formula & space group & case & experiment & functional & remark & result \\
\hline
KLiNb2S6 & R3 & +3% biaxial strain in the (10-10) plane & - & GLLB-SC & - & harmonic average of the effective mass of holes over crystal directions 0.849 m0 \\
YScCu2O4 & P-3m1 & -3.6% biaxial strain in the (0001) plane, other dimensions held & - & TASK & doubtful & harmonic average of the effective mass of holes over crystal directions 1.582 m0 \\
C24H14N2O2Te2 & P2_1/c & - & - & rVV10 & doubtful & harmonic average of the effective mass of holes over crystal directions 3.446 m0 \\
1T-HfS2 & P-3m1 & - & - & DFT (r2SCAN) & - & harmonic average of the effective mass of holes over crystal directions 0.811 m0 \\
MgCdS2 & P-4m2 & - & - & DFT (r2SCAN) & - & harmonic average of the effective mass of holes over crystal directions 0.608 m0; polycrystalline shear modulus in the Voigt-Reuss-Hill approximation 18.93 GPa; Young's modulus E in the Hill approximation 51.46 GPa; C11 92.89 GPa; C12 36.56 GPa \\
LuCuO2 & R-3m & - & - & TASK & doubtful & harmonic average of the effective mass of holes over crystal directions 1.750 m0 \\
SnO & Pmn2_1 & -0.5% biaxial strain in the (100) plane & - & r2SCAN+rVV10 & - & harmonic average of the effective mass of holes over crystal directions 0.744 m0; strain energy per atom 0.293 meV per atom; average in-plane stress (σxx + σyy)/2 (tensile > 0) -0.205 GPa \\
Ca4Bi2O & I4/mmm & +4.5% biaxial strain in the (100) plane & - & AM05 & - & harmonic average of the effective mass of holes over crystal directions 0.150 m0 \\
C6H8N2 & P21/c & - & - & DFT-LDA & - & harmonic average of the effective mass of holes over crystal directions 1.672 m0 \\
8H-SiC & - & -1.6% biaxial strain in the (11-20) plane & unstrained SiC (4H, P63mc): hole mass = 1 m_e (density-of-states) & mBJ & - & harmonic average of the effective mass of holes over crystal directions 0.597 m0 \\
zircon-type HfSiO4 & - & +1% uniaxial strain along [001] & - & GLLB-SC & - & harmonic average of the effective mass of holes over crystal directions 3.009 m0 \\
C10H6As4Se4 & Fmmm & - & - & r2SCAN+D3(BJ)-ATM & - & harmonic average of the effective mass of holes over crystal directions 0.664 m0 \\
Zn5In2S8 & I-4m2 & -0.8% uniaxial strain along [110] & - & DFT (r2SCAN) & - & harmonic average of the effective mass of holes over crystal directions 0.614 m0 \\
CaB2F8 & P-3m1 & - & - & mBEEF & doubtful & harmonic average of the effective mass of holes over crystal directions 7.386 m0 \\
K2NaHfOF5 & I4mm & - & - & DFT (r2SCAN) & - & harmonic average of the effective mass of holes over crystal directions 3.687 m0 \\
CSe2 & P4_2/mnm & - & - & vdW-DF-cx & - & harmonic average of the effective mass of holes over crystal directions 1.585 m0 \\